DFT results

DD-r2SCAN gives Hf on Al's site next to N on O's site in theta-Al2O3 (space group C2/m) (in its lowest form at each charge) (remark: the supercell may bias an open shell's anisotropy; not checked against measurements) a ∂E^f/∂ε_biax, (001) plane, tensile ε > 0, q = -1, EF = VBM of -361 meV/% and a dE_f/dε (uniaxial stress ∥ [100], tensile ε > 0, q = -1, EF = E_VBM) of -110 meV/%.